Calculated properties

amorphous InGaZnO4, Ga atom (bonded to 4 O; 3.26 Å from the defect) at interstitial H (charge -1; as H on metal; nearest metals In at 1.8 Å, In at 2.2 Å, Zn at 2.4 Å, Ga at 3.1 Å and Ga at 3.3 Å) by LAK on r2SCAN geometries (remark: such values missed their lab check; a learned potential made the glass; usually not the lowest form at this charge; includes a lasting rearrangement of the glass) -> C_Q(⁷¹Ga) 16.6 MHz
a-In-Ga-O (cation ratio In:Ga = 1:1), O atom (bonded to 1 In and 2 Ga at 1.83 to 2.17 Å), undefected host, quenched structure no. 6 by HSE06 on r2SCAN geometries (remark: such values missed their lab check; a learned potential made the glass) -> ¹⁷O NMR quadrupolar coupling parameter C_Q 3.92 MHz